Calculated properties

Formula & Case & Method & Remark & Result \\
\hline
bare, distorted (100) surface of cubic TaN & surface N atom (bonded to 4 Ta, and to Si of the adsorbate; 0.4 Å above the adsorbate-free surface's top heavy atom) beside intact adsorbed SiH2I2, adsorbate coverage of 0.65 per nm² & RPBE ΔSCF on r²SCAN+rVV10 geometries & its lab check passed, but had no case like this; the thin slab distorts; the surface is metastable, as it has a lower form; the slab is probably too thin, so it may be 0.4 eV off; at best metastable, as a reacted form is lower & core-level N 1s binding energy (from the Fermi level, calibrated to one measured line) 398.40 eV; core-level N 1s binding-energy shift (relative to the substrate's own line) -0.05 eV \\
bare AlN(10-10) & N atom (in C6H16NSi; bonded to 2 C and Si, and to Al of the surface) of reacted SiH3(NiPr2) (split into C6H16NSi (on Al and N) and H (on Al)), coverage 1.08 per nm² & PBEsol ΔSCF on r²SCAN+rVV10 geometries & its lab check passed, but had no case like this; other products may be lower & core-level N 1s binding energy (from the vacuum level of the adsorbate-free surface, calibrated to one measured line) 404.71 eV; core-level N 1s binding-energy shift (relative to the substrate's own line) 3.36 eV \\
β-Si$_3$N$_4$(0001) slab with 6.0 F and 6.0 NH per nm² on its surface & surface N atom (bonded to H and Si, and to O of the adsorbate; 1.2 Å below the adsorbate-free surface's top heavy atom) beside adsorbed atomic O, adsorbate coverage of 0.67 per nm² & PBEsol ΔSCF on r²SCAN+rVV10 geometries & its lab check passed, but had no case like this; a bond of the surface opens & core-level N 1s binding energy (from the vacuum level of the adsorbate-free surface, calibrated to one measured line) 405.01 eV; core-level N 1s binding-energy shift (relative to the substrate's own line) 2.21 eV \\